Computed values

The (010) surface of CrPd2Au6 [C2/m] (4.0 Å film) was studied in WC (remark: not the ground state), where its density of states within about 0.2 eV of the Fermi energy equals 0.674 states/eV per atom, its spin polarization near the Fermi level equals 43.78 % and its largest atomic spin magnetic moment equals 4.112 μB.
The (110) surface of Cr3Pd2 [I4/mmm] (3.9 Å film) was studied in DFT-HSE06, where its density of states within about 0.2 eV of the Fermi energy equals 0.774 states/eV per atom.
Within r2SCAN+rVV10, an ultrathin sheet of orthorhombic ZrNiBi [Cmcm] (layer number N = 1) is found to have a density of states within about 0.2 eV of the Fermi energy of 0.532 states/eV per atom.
a (110)-oriented tetragonal MgFe₄Rh₅ surface [P4/mmm] (t_film = 8.4 Å) was studied in DFT-HSE06, where its density of states within about 0.2 eV of the Fermi energy equals 0.273 states/eV per atom, its spin polarization near the Fermi level equals -38.14 % and its largest atomic spin magnetic moment equals 3.658 μB.